Computed values

Formula & Space group & Method & Remark & Result & lab value \\
\hline
B2 CaHg & - & PBE & - & elastic stiffness constant C$_{44}$ 25.84 GPa; ν$_{H}$ 0.267; longitudinal sound velocity v$_{l}$ (polycrystalline) 2.934 km s⁻¹; isotropic aggregate V$_{S}$ 1.655 km s⁻¹; elastic Debye temperature θ$_{D}$ 181.7 K & - \\
ordered Cd$_{0.5}$Zn$_{0.5}$S$_{0.75}$Se$_{0.25}$ & No. 156 & Stillinger-Weber (force field) & - & elastic stiffness constant C$_{44}$ 36.96 GPa & - \\
V$_{4}$MoN$_{5}$ & No. 166 & MACE-MPA-0 (machine-learned potential) & - & elastic stiffness constant C$_{44}$ 101.9 GPa; ν$_{H}$ 0.361 & - \\
Na4BaS2Cl2 & P4/mmm & PET-MAD-S 1.6 (machine-learned potential) & - & elastic stiffness constant C$_{44}$ 6.55 GPa; ν$_{H}$ 0.327; longitudinal sound velocity v$_{l}$ (polycrystalline) 3.934 km s⁻¹; isotropic aggregate V$_{S}$ 1.996 km s⁻¹; elastic Debye temperature θ$_{D}$ 214.9 K & - \\
Ru$_{9}$Rh & No. 187 & PET-OMat-S (machine-learned potential) & - & elastic stiffness constant C$_{44}$ 141.1 GPa; ν$_{H}$ 0.259; longitudinal sound velocity v$_{l}$ (polycrystalline) 6.479 km s⁻¹; isotropic aggregate V$_{S}$ 3.697 km s⁻¹; elastic Debye temperature θ$_{D}$ 510.1 K & - \\
rock-salt ZrB & No. 225 & PBE & - & elastic stiffness constant C$_{44}$ 55.00 GPa; ħω_p (directional average) 6.706 eV; ρ × λ (directional average) 7.279 10⁻¹⁶ Ω m²; ν$_{H}$ 0.279; longitudinal sound velocity v$_{l}$ (polycrystalline) 6.879 km s⁻¹; isotropic aggregate V$_{S}$ 3.810 km s⁻¹ & - \\
ordered Nb$_{0.5}$Ta$_{0.5}$C & No. 160 & PET-OMAD-S (machine-learned potential) & - & elastic stiffness constant C$_{44}$ 56.44 GPa; ν$_{H}$ 0.367; longitudinal sound velocity v$_{l}$ (polycrystalline) 5.835 km s⁻¹; isotropic aggregate V$_{S}$ 2.673 km s⁻¹; elastic Debye temperature θ$_{D}$ 373.8 K & - \\
GaTaC$_{2}$ & No. 186 & PET-OMat-S+D3(BJ) (machine-learned potential) & - & elastic stiffness constant C$_{44}$ 35.80 GPa; ν$_{H}$ 0.352; longitudinal sound velocity v$_{l}$ (polycrystalline) 5.197 km s⁻¹; isotropic aggregate V$_{S}$ 2.484 km s⁻¹; elastic Debye temperature θ$_{D}$ 349.4 K & - \\
ordered Ga$_{0.5}$In$_{0.5}$As$_{0.5}$Sb$_{0.5}$ & No. 160 & PET-OMAD-S (machine-learned potential) & - & elastic stiffness constant C$_{44}$ 22.12 GPa; ν$_{H}$ 0.293; Vickers hardness (empirical model) 3.411 GPa; longitudinal sound velocity v$_{l}$ (polycrystalline) 3.735 km s⁻¹; isotropic aggregate V$_{S}$ 2.020 km s⁻¹; elastic Debye temperature θ$_{D}$ 219.5 K & - \\
NaYF4 & R-3m & SevenNet-0 (machine-learned potential) & - & elastic stiffness constant C$_{44}$ 24.43 GPa; ν$_{H}$ 0.262; longitudinal sound velocity v$_{l}$ (polycrystalline) 4.951 km s⁻¹; isotropic aggregate V$_{S}$ 2.810 km s⁻¹; elastic Debye temperature θ$_{D}$ 382.2 K & - \\
ordered Hg$_{0.5}$Zn$_{0.5}$Se$_{0.5}$Te$_{0.5}$ & No. 160 & PBEsol & doubtful & elastic stiffness constant C$_{44}$ 15.85 GPa; ν$_{H}$ 0.358; longitudinal sound velocity v$_{l}$ (polycrystalline) 3.148 km s⁻¹; isotropic aggregate V$_{S}$ 1.479 km s⁻¹; elastic Debye temperature θ$_{D}$ 162.6 K & - \\
TiNbV$_{2}$N$_{4}$ & No. 156 & PET-OMat-S (machine-learned potential) & - & elastic stiffness constant C$_{44}$ 82.85 GPa & - \\
TiLi$_{2}$Al & No. 225 & PBE & - & elastic stiffness constant C$_{44}$ 72.46 GPa; ν$_{H}$ 0.190; longitudinal sound velocity v$_{l}$ (polycrystalline) 6.949 km s⁻¹; isotropic aggregate V$_{S}$ 4.299 km s⁻¹; elastic Debye temperature θ$_{D}$ 573.9 K & - \\
rock-salt HfN & Fm-3m & PBE & - & elastic stiffness constant C$_{44}$ 118.1 GPa; ν$_{H}$ 0.257; longitudinal sound velocity v$_{l}$ (polycrystalline) 5.964 km s⁻¹; isotropic aggregate V$_{S}$ 3.413 km s⁻¹; elastic Debye temperature θ$_{D}$ 496.3 K & C44 = 150 GPa (rock salt), Poisson's ratio = 0.25 (cubic), Debye temperature = 421 K (B1, calorimetric, computed per mole of metal atoms only, low-temperature specific heat) \\
GeMgSeTe & No. 123 & PET-OMAD-S (machine-learned potential) & - & elastic stiffness constant C$_{44}$ 24.82 GPa; ν$_{H}$ 0.251; longitudinal sound velocity v$_{l}$ (polycrystalline) 4.380 km s⁻¹; isotropic aggregate V$_{S}$ 2.527 km s⁻¹; elastic Debye temperature θ$_{D}$ 292.4 K & - \\
GaAlSbBi & No. 156 & PET-OMat-S (machine-learned potential) & - & elastic stiffness constant C$_{44}$ 20.15 GPa; ν$_{H}$ 0.257; longitudinal sound velocity v$_{l}$ (polycrystalline) 3.584 km s⁻¹; isotropic aggregate V$_{S}$ 2.050 km s⁻¹; elastic Debye temperature θ$_{D}$ 213.8 K & - \\
ordered Ge$_{0.5}$Sn$_{0.5}$S$_{0.5}$Se$_{0.5}$ & No. 160 & PBEsol & - & elastic stiffness constant C$_{44}$ 39.93 GPa; ν$_{H}$ 0.244; longitudinal sound velocity v$_{l}$ (polycrystalline) 4.023 km s⁻¹; isotropic aggregate V$_{S}$ 2.341 km s⁻¹; elastic Debye temperature θ$_{D}$ 272.7 K & - \\
ZrSe$_{2}$ & No. 164 & PBE+D3(BJ) & - & elastic stiffness constant C$_{44}$ 15.36 GPa; ν$_{H}$ 0.196 & - \\
PbTiBr6 & P312 & SevenNet-l3i5+D3(BJ) (machine-learned potential) & - & elastic stiffness constant C$_{44}$ 2.71 GPa; ν$_{H}$ 0.362 & - \\
Ta$_{3}$Ti$_{2}$C$_{5}$ & No. 139 & PET-MAD-S 1.6 (machine-learned potential) & - & elastic stiffness constant C$_{44}$ 122.3 GPa; ν$_{H}$ 0.229; longitudinal sound velocity v$_{l}$ (polycrystalline) 6.578 km s⁻¹; isotropic aggregate V$_{S}$ 3.901 km s⁻¹; elastic Debye temperature θ$_{D}$ 582.5 K & - \\
AuAlGa & No. 216 & PBEsol & - & elastic stiffness constant C$_{44}$ 39.55 GPa; ν$_{H}$ 0.376; longitudinal sound velocity v$_{l}$ (polycrystalline) 4.003 km s⁻¹; isotropic aggregate V$_{S}$ 1.785 km s⁻¹; elastic Debye temperature θ$_{D}$ 227.9 K & - \\
Mg$_{3}$SSe$_{2}$ & No. 119 & SevenNet-0 (machine-learned potential) & - & elastic stiffness constant C$_{44}$ 25.40 GPa; ν$_{H}$ 0.335; longitudinal sound velocity v$_{l}$ (polycrystalline) 5.048 km s⁻¹; isotropic aggregate V$_{S}$ 2.517 km s⁻¹; elastic Debye temperature θ$_{D}$ 285.0 K & - \\
Hf$_{2}$Si$_{2}$PI & No. 99 & SevenNet-0 (machine-learned potential) & doubtful: it relaxed to a cell whose proportions differ from the given one's by over 8% & elastic stiffness constant C$_{44}$ 21.31 GPa & - \\
CdSiAs2 & R3m & PET-MAD-S 1.6 (machine-learned potential) & - & elastic stiffness constant C$_{44}$ 25.05 GPa; ν$_{H}$ 0.327; longitudinal sound velocity v$_{l}$ (polycrystalline) 4.285 km s⁻¹; isotropic aggregate V$_{S}$ 2.175 km s⁻¹; elastic Debye temperature θ$_{D}$ 248.3 K & - \\
BaIn$_{2}$P$_{2}$ & No. 194 & RPBE & - & elastic stiffness constant C$_{44}$ 25.75 GPa; ν$_{H}$ 0.227; longitudinal sound velocity v$_{l}$ (polycrystalline) 4.113 km s⁻¹; isotropic aggregate V$_{S}$ 2.446 km s⁻¹; elastic Debye temperature θ$_{D}$ 259.7 K & - \\
GaAl2Sb3 & P3m1 & SevenNet-0 (machine-learned potential) & - & elastic stiffness constant C$_{44}$ 15.85 GPa; ν$_{H}$ 0.337; Vickers hardness (empirical model) 2.577 GPa; longitudinal sound velocity v$_{l}$ (polycrystalline) 3.939 km s⁻¹; isotropic aggregate V$_{S}$ 1.952 km s⁻¹; elastic Debye temperature θ$_{D}$ 209.4 K & - \\
CsLaTe2 & R-3m & MACE-MPA-0+D3(BJ) (machine-learned potential) & - & elastic stiffness constant C$_{44}$ 17.22 GPa; ν$_{H}$ 0.262; longitudinal sound velocity v$_{l}$ (polycrystalline) 3.037 km s⁻¹; isotropic aggregate V$_{S}$ 1.726 km s⁻¹; elastic Debye temperature θ$_{D}$ 163.6 K & - \\
Y$_{4}$As$_{2}$Se$_{3}$ & No. 187 & PET-MAD-S 1.6+D3(BJ) (machine-learned potential) & - & elastic stiffness constant C$_{44}$ 18.94 GPa; ν$_{H}$ 0.317; longitudinal sound velocity v$_{l}$ (polycrystalline) 4.481 km s⁻¹; isotropic aggregate V$_{S}$ 2.319 km s⁻¹; elastic Debye temperature θ$_{D}$ 255.8 K & - \\
Hf$_{3}$AlC$_{2}$ MAX phase & No. 194 & MACE-MPA-0 (machine-learned potential) & - & elastic stiffness constant C$_{44}$ 110.0 GPa; ν$_{H}$ 0.228; longitudinal sound velocity v$_{l}$ (polycrystalline) 5.595 km s⁻¹; isotropic aggregate V$_{S}$ 3.323 km s⁻¹; elastic Debye temperature θ$_{D}$ 441.5 K & - \\
LiMg$_{2}$Pt & No. 225 & PBE & - & elastic stiffness constant C$_{44}$ 54.80 GPa; ν$_{H}$ 0.291; longitudinal sound velocity v$_{l}$ (polycrystalline) 4.332 km s⁻¹; isotropic aggregate V$_{S}$ 2.351 km s⁻¹; elastic Debye temperature θ$_{D}$ 306.4 K & - \\
La$_{2}$NP & No. 166 & PET-MAD-S 1.6 (machine-learned potential) & - & elastic stiffness constant C$_{44}$ 63.53 GPa & - \\
NbCo$_{2}$Ga & No. 123 & PET-OMat-S (machine-learned potential) & - & elastic stiffness constant C$_{44}$ 97.27 GPa; ν$_{H}$ 0.326; longitudinal sound velocity v$_{l}$ (polycrystalline) 5.641 km s⁻¹; isotropic aggregate V$_{S}$ 2.869 km s⁻¹; elastic Debye temperature θ$_{D}$ 406.1 K & - \\